strontium nickel tungstate (#87), (100) surface plane, 11.2 Å thick film | r2SCAN+rVV10 (remark: not the ground state; doubtful: it includes the strain energy of another functional's geometry) | E_surf 1.62 J m-2
LaPd2Sb2 (#129), (100) surface plane, 7.0 Å thick film | r²SCAN | average nearest-neighbor distance 2.757 Å | film thickness measured between the outermost atomic centers 5.360 Å | minimum interatomic distance 2.549 Å
CdTeMoO6 (#113), isolated sheet, 1L | SCAN | VBM depth below vacuum 8.33 eV
BeGePAs (#160) | r²SCAN | density of states N(E) averaged over approximately E_F ± 0.2 eV 0.056 states/eV per atom
monoclinic ZrO2 (P21/c), (010) surface, 5.2 Å film | PBE | CBM depth below vacuum 1.72 eV; vs measured: ZrO2 (phase not stated): electron affinity 2.5 eV
SnGe3Si8 (P3m1), neutral Ge vacancy (site 2 of 3), 36-atom cell, from the pure elements | PW91 (remark: doubtful: it includes the strain energy of another functional's geometry) | defect formation energy 2.80 eV
HfZrN2Cl2, neutral Hf vacancy in a sheet, 24-atom cell | PBEsol | calculated width of the largest electronic gap close to E_F 1.797 eV | calculated HOMO-LUMO energy gap ΔE_HL 0.218 eV
MgSiTe3 (#160) | PET-OMat-S (machine-learned potential) (remark: doubtful: it includes the strain energy of another functional's geometry) | ΔH_f -0.19 eV atom⁻¹
Hf2TiVO8 (#8) | PBE | density ρ 6.026 g/cc | average nearest-neighbor distance 1.900 Å | a-axis length 12.71 Å | lattice parameter b 3.886 Å | unit cell dimension c 6.801 Å | cell angle beta (conventional cell) 106.8 °
VMnB8 (#10), (110) surface plane, 4.9 Å thick film | PBE (remark: doubtful) | workfunction 4.64 eV
C14 Mg2Y (#194), neutral V_Mg (site 1 of 2), 36-atom cell, Y-rich growth conditions | optB88-vdW (remark: doubtful: it includes the strain energy of another functional's geometry) | defect formation energy 1.14 eV
Hf2TiCN2 (#156), neutral Hf_Ti (next to 6 N), 36-site supercell | PBE | mean outward displacement of first-shell atoms from the defect site 0.026 Å | largest host-atom relaxation distance 0.046 Å